gas-phase dissociation FeCp(OH)⁻ → FeCp + OH⁻ / ωB97M-V//ωB97X-D3(BJ) (remark: not checked against measurements; a ground state's spin is unsure) / energy change on dissociation at 0 K: 3.58 eV